First-principles data

| formula | symmetry | method | pressure dependence of the mean index of refraction d⟨n⟩/dP [10⁻³ per GPa] | highest photoelastic stress coefficient [per TPa] | largest longitudinal-mode acousto-optic figure of merit [10⁻¹⁵ s³/kg] | maximum n⁷p²/(ρv) for Brillouin scattering [10⁻⁹ m² s/kg] |
|---|---|---|---|---|---|---|
| Li2Tl2GeTe4 | Ibam | r²SCAN+rVV10 | 135.16 | 246.7 | 1251.82 | 5677.3 |
| Ba5Sb2O2 | Cc | r²SCAN+rVV10 | 14.74 | 23.27 | 21.27 | 602 |
| monoclinic ZrO2 | P21/c | DFT (r2SCAN) | 1.52 | 12.01 | 2.60 | 220.2 |
| Cu2ZnSiTeS3 | P1 | r²SCAN+rVV10 | 2.45 | 33.1 | 8.63 | 468.9 |